* gas-phase protolysis Pt(CH3)3Cp + HI → Pt(CH3)3I + CpH: PBE0-D3(BJ)//ωB97X-D3(BJ) (remark: the same calculation in ωB97M-V missed its lab check on activation energies) enthalpy of activation at 298 K (singlet pathway, from separated reactants) 52.7 kJ/mol
* the gas-phase silylation ScCp2Cl + SiH4 → Sc(SiH3)CpCl + CpH: PW6B95-D3(BJ)//ωB97X-D3(BJ) (remark: not checked against measurements; the saddle lies below the separated products) enthalpy of activation at 298 K (singlet pathway, from separated reactants) 129.2 kJ/mol
* gas-phase oxidative addition IrCp + NH3 → IrH(NH2)Cp: PW6B95-D3(BJ)//ωB97X-D3(BJ) (remark: the same calculation in ωB97M-V missed its lab check on activation energies; strong spin-orbit coupling is left out) enthalpy of activation at 298 K (singlet pathway, from separated reactants) -77.8 kJ/mol
* gas-phase oxygen transfer Ru(cymene) + N2O → RuO(cymene) + N2, cymene: p-cymene: PBE0-D3(BJ)//ωB97X-D3(BJ) (ωB97X-V for some structures) (remark: the same calculation in ωB97M-V missed its lab check on activation energies; a lower saddle may exist; a far lower saddle may exist) enthalpy of activation at 298 K (singlet pathway, from separated reactants) -30.3 kJ/mol
* homogeneous gas reaction in which WH₃(O)Cl and SiH₄ swap ligands to yield WH₄(O) and SiH₃Cl: PBE0-D3(BJ)//ωB97X-D3(BJ) (remark: not checked against measurements; the saddle lies below the separated products) enthalpy of activation at 298 K (singlet pathway, from separated reactants) 58.3 kJ/mol
* homogeneous gas-phase protolytic reaction between Ta(CH₃O)₃(OH)₂ and H₂O producing Ta(CH₃O)₂(OH)₃ and CH₃OH: ωB97M-V//ωB97X-D3(BJ) (remark: this method missed its lab check on activation energies; the saddle lies below the separated products) enthalpy of activation at 298 K (singlet pathway, from separated reactants) -16.8 kJ/mol
* gas-phase oxidative addition Rh(hfac)(CO) + H₂O -> RhH(hfac)(OH)(CO) (hfac = hexafluoroacetylacetonate), hfac: hexafluoroacetylacetonate: PW6B95-D3(BJ)//ωB97X-D3(BJ) (remark: the same calculation in ωB97M-V missed its lab check on activation energies) enthalpy of activation at 298 K (singlet pathway, from separated reactants) 19.4 kJ/mol
* homogeneous gas-phase protolytic reaction between TaHF₄ and H₂ producing TaH₂F₃ and HF: CCSD(T)//ωB97X-D3(BJ) (remark: the same calculation in ωB97M-V missed its lab check on activation energies; the saddle lies below the separated products; its basis overbinds saddles with such heavy atoms, so the barrier is probably too low) enthalpy of activation at 298 K (singlet pathway, from separated reactants) 159.0 kJ/mol